Calculated properties

- KYTe4 [P4/nbm]: DFT-HSE06 formation energy from the elements -1.10 eV atom⁻¹
- Co2NiCu3 [P3m1]: SevenNet-0 (machine-learned potential) formation energy from the elements 0.09 eV atom⁻¹
- KTmS2 [R-3m]: DFT-r2SCAN formation energy from the elements -2.09 eV atom⁻¹
- RhCu5 [R32]: r2SCAN+SOC (remark: doubtful: it includes the strain energy of another functional's geometry) formation energy from the elements 0.03 eV atom⁻¹
- AuCu3-type YTl3 [Pm-3m]: DFT-PBEsol formation energy from the elements -0.32 eV atom⁻¹
- La3Y5Bi4As2Te2 [Cm]: DFT-HSE06 formation energy from the elements -1.46 eV atom⁻¹
- YPo [Fm-3m]: DFT-r2SCAN formation energy from the elements -1.14 eV atom⁻¹
- HfMoSi [Pnma]: r2SCAN+SOC (remark: doubtful: it includes the strain energy of another functional's geometry) formation energy from the elements -0.74 eV atom⁻¹
- Pt2NiAg [P4/mmm]: DFT-PBEsol formation energy from the elements -0.02 eV atom⁻¹
- MgCd2Cl6 [C2/m], ultrathin sheet, 1L: r2SCAN+D4 (remark: doubtful: it includes the strain energy of another functional's geometry) formation energy from the elements -1.61 eV atom⁻¹
- CeNiSi4 [Cmcm]: DFT-r2SCAN formation energy from the elements -0.41 eV atom⁻¹
- TiCuB [Cmcm]: DFT (LDA) (remark: doubtful: it includes the strain energy of another functional's geometry) formation energy from the elements -0.65 eV atom⁻¹
- BaSrPt4GeSb3 [I2_12_12_1]: DFT-PBEsol formation energy from the elements -0.79 eV atom⁻¹
- YFeF6 [C2/m]: SCAN+rVV10 (remark: doubtful: it includes the strain energy of another functional's geometry) formation energy from the elements -3.45 eV atom⁻¹
- CrWB8 [Pmmm]: MACE-MPA-0 (machine-learned potential) formation energy from the elements -0.20 eV atom⁻¹
- Zr4Se2Te3S3 [Cm]: rVV10 formation energy from the elements -1.27 eV atom⁻¹
- β-H2CoO2: rev-vdW-DF2 formation energy from the elements -0.86 eV atom⁻¹ [measured: formation enthalpy -539.7 kJ/mol (pink, 298.15 K)]
- ScPd4Ga2Al [R-3m]: SOGGA (remark: doubtful: it includes the strain energy of another functional's geometry) formation energy from the elements -0.82 eV atom⁻¹
- SbVS4 [P2/m]: rev-vdW-DF2 formation energy from the elements -0.61 eV atom⁻¹
- ordered Mg0.5Cd0.5S0.5Se0.5 [Pmc2_1]: DFT (LDA) (remark: doubtful: it includes the strain energy of another functional's geometry) formation energy from the elements -0.98 eV atom⁻¹
- ZrTi2Pd4Sb4 [I-42m]: DFT-HSE06 formation energy from the elements -0.81 eV atom⁻¹
- Ba6PtS5 [C2/m]: DFT-HSE06 formation energy from the elements -2.05 eV atom⁻¹
- ordered Sc2Te1.75Se1.25 [P1]: DFT-PBEsol formation energy from the elements -1.42 eV atom⁻¹
- TaTi3V6W2 [R3m]: PET-OMAD-S (machine-learned potential) formation energy from the elements -0.01 eV atom⁻¹
- CoCuCrS4 [P222]: r2SCAN+rVV10 (remark: doubtful) formation energy from the elements -0.54 eV atom⁻¹
- W6Co3NiAl6 [P-6]: SevenNet-0 (machine-learned potential) formation energy from the elements -0.14 eV atom⁻¹
- FrKScAgCl6 [F-43m]: DFT-HSE06 formation energy from the elements -1.90 eV atom⁻¹
- CdHg2S3 [Cc]: DFT-r2SCAN formation energy from the elements -0.39 eV atom⁻¹
- ordered Sr2PtCd3Al0.5Ga3.5 [I-42m]: DFT-HSE06 formation energy from the elements -0.40 eV atom⁻¹
- MgLu2Ni9 [R3m]: DFT-PBEsol formation energy from the elements -0.37 eV atom⁻¹
- Pt8PdCu2 [C2/m]: vdW-DF-cx (remark: doubtful: it includes the strain energy of another functional's geometry) formation energy from the elements -0.06 eV atom⁻¹
- Zr2FePd [P4/mmm]: r2SCAN-L (remark: doubtful: it includes the strain energy of another functional's geometry) formation energy from the elements -0.41 eV atom⁻¹